Computed values

| formula | symmetry | case | theory | remark | result |
|---|---|---|---|---|---|
| amorphous 1:4:1 indium-gallium-zinc oxide | - | O atom (bonded to 3 Ga; 2.82 Å from the defect) at an O vacancy (charge 0; the missing O was bonded to 2 Ga and 1 Zn; nearest metals Ga at 1.5 Å, Ga at 1.6 Å, Zn at 2.7 Å, Ga at 3.0 Å and Ga at 3.5 Å) | r²SCAN | such values missed their lab check; a learned potential made the glass | quadrupole coupling C_Q of ¹⁷O 6.28 MHz; field-gradient asymmetry η 0.05 |
| oxidation of the Si–Ge bond in the SiGe cluster model SiH(OH)2-GeH3 by H2SO5 in aqueous solution | - | 3 further explicit waters, etchant at 1 mol/L, its parts already together, multistep oxidation | LC-ωPBE-D3(BJ)/SMD//B3LYP-D4 | this method missed its lab check; the change with temperature is unreliable; ωB97M-V's barriers for Ge and SiGe are far above those from measured etch rates | log10 of the Eyring rate per bond in s⁻¹ (80 °C, 1 mol/L of preassociated etchant) -2.6; log10 of the Eyring rate per bond in s⁻¹ (130 °C, 1 mol/L of preassociated etchant) -1.7 |
| zincblende ZnS | - | Mo interstitial defect | DD-RSH-CAM | a lower state may be missing; this method missed its lab check | highest stable charge 3 e; lowest stable charge 0.00 e |
| wurtzite AlN | P63mc | O on N's site next to S on N's site, charge +1, spin 1/2, about C1 symmetry, nucleus: Al with 4 N at 1.87 to 1.89 Å, 5.01 Å from the atom with the most spin | DD-PBE0 on HSE06 geometries | this charge is never the stable one; the isotropic part lacks core polarization | isotropic ²⁷Al hyperfine coupling a 32.2 MHz; axial ²⁷Al hyperfine coupling b (A∥ = a + 2b) 1.81 MHz |